formula, theory, result
Σ3(110) twist grain boundary in Mo with S substituted at both the loose site and the tight site, PET-MAD (a learned potential), segregation energy per defect -1.33 eV; boundary energy -1.36 J/m²; excess volume 1.08 Å
a Σ19(116) grain boundary in Mo with S in hole 1 and O in hole 2 and O for its tight atom, r²SCAN, segregation energy per defect -2.38 eV; excess volume 1.15 Å; specific resistance 1.506 fΩ m²
W Σ7(123) GB + H_i (site 2), "r²SCAN (VASP, on a learned potential's structure, cutoff ev: 450, mesh ang: 32, semicore: True)", segregation energy per defect -1.03 eV; boundary energy 1.69 J/m²
(10-13) grain boundary in Ru with interstitial C at site 1, r²SCAN, segregation energy per defect -1.16 eV; boundary energy -0.0400 J/m²; excess volume 0.273 Å; specific resistance 0.386 fΩ m²
Σ3(112) grain boundary in Cu with C at interstitial sites 1 and 2, r²SCAN, segregation energy per defect -0.2 eV; boundary energy 0.27 J/m²; excess volume 0.642 Å
a Σ3(112) grain boundary in W with H in hole 3 and Si for its tight atom, "r²SCAN (our DFT code, on a learned potential's structure, mesh ang: 24)", segregation energy per defect -0.0600 eV
Σ = 19 (331) copper grain boundary with a substitutional sulfur solute on the expanded site, r²SCAN, segregation energy per defect -0.51 eV; excess volume 1.41 Å
Σ27(115) rhodium grain boundary with oxygen occupying interstice 1, "r²SCAN (VASP, on a learned potential's structure, cutoff ev: 450, mesh ang: 32, semicore: True)", segregation energy per defect -1.67 eV; boundary energy -0.0100 J/m²
Σ5(210) Rh GB with S_i at site 1, "LDA (VASP, on a learned potential's structure, mesh ang: 32)", segregation energy per defect -2.04 eV
C-doped Co Σ9(221) grain boundary (interstitial positions 1 and 3 both occupied), r²SCAN, segregation energy per defect -0.53 eV; boundary energy 0.35 J/m²; excess volume 0.504 Å
a Σ5(310) grain boundary in Mo with C for its tight atom, PET-MAD (a learned potential), segregation energy per defect -2.12 eV; excess volume 0.386 Å
"O-doped Cu Σ5(210) grain boundary (interstitial site 2, 2× cell)", "PET-MAD (a learned potential, grain ang: 20, relaxed ang: 15)", segregation energy per defect -1.03 eV; boundary energy 0.41 J/m²; excess volume 0.607 Å